[r²SCAN+rVV10] SiH2I2 adsorbed on bare W(110), coverage 0.88 per nm², intact (remark: at best metastable, as a reacted form is lower in r2SCAN+rVV10): shortest I_ads–W_surf bond distance = 2.98 Å, shortest Si_ads–W_surf bond distance = 2.47 Å, shortest H_ads–W_surf bond distance = 1.85 Å, largest change in Si-H bond length on adsorption = 0.219 Å, largest change in I-Si bond length on adsorption = 0.185 Å